Crystal, Symmetry, Case, Method, Remark, Intrinsic resistivity at 300 K [μΩ-cm], expt.
TiTaAl6, "P4/mmm, #123", -, DFT (PBEsol), -, 16.4, -
hexagonal NbB2, -, -, r2SCAN meta-GGA, -, 9.9, "resistivity 12 μΩ cm (C32, hexagonal)"
Ta2NbW5, "P-4m2, #115", -, r2SCAN meta-GGA, -, 4.5, -
MgYAgCu, F-43m, -, r2SCAN meta-GGA, doubtful: two programs disagree under PBEsol, 25.7, -
Zr4MgSn, I422, on the lattice of Zr4AlSn, DFT (PBEsol), -, 84.9, -
Zr2Cu2GeSiSb2, P-4m2, on the lattice of Zr2Cu2GeSiAs2, DFT (PBEsol), -, 21.5, -
WAlB MAB phase, -, -, DFT (PBEsol), -, 19.7, -
BaCu2P2, "I4/mmm, #139", -, r2SCAN meta-GGA, -, 25.8, -